r2SCAN+SOC run on trigonal Cd1 Cs3 F9 Mg2 [P-3m1, #164] finished: valence spin splitting = 0.00 meV, valence spin splitting coefficient α = 0.00 eV Å, conduction spin splitting = 0.00 meV, conduction spin splitting coefficient α = 0.00 eV Å
r2SCAN+rVV10 run on orthorhombic In1 Se4 Sn1 Zn1 [Imma, #74] finished: volume = 25.1 Å³/atom